Computed values

DFT (r2SCAN) predicts that manganese grain-boundary diffusion along the CSL Σ5 (210)[001] symmetric tilt boundary in face-centred cubic copper (remark: this method missed its lab check) has an activation energy for diffusion along [001] (including any defect formation energy) of 1.12 eV, an activation energy for diffusion along [1$\bar{2}$0] (including any defect formation energy) of 1.12 eV, a change in diffusion activation energy from bulk to boundary (direction of lowest activation energy) of -0.76 eV and a lowest grain-boundary diffusion activation energy relative to bulk, including the segregation energy of -1.07 eV.